{"formula": "Ba3NF3", "sg": "Pm-3m", "xc": "PET-MAD-S 1.6 (machine-learned potential)", "bulk modulus B_0 [GPa]": 52}
{"formula": "BaMgGaSn2", "sg": "I-4m2", "xc": "GGA-PBEsol", "bulk modulus B_0 [GPa]": 41}